DFT results

Calculations on a neutral silicon-on-tin antisite defect (Si<sub>Sn</sub>) (next to 1 Ge and 3 Si) in Ge1 Si1 Sn1 [P3m1, trigonal] (relative to the pure elements, supercell of 24 atoms) with MACE-MPA-0 (machine-learned potential) yield a defect formation energy of -0.08 eV.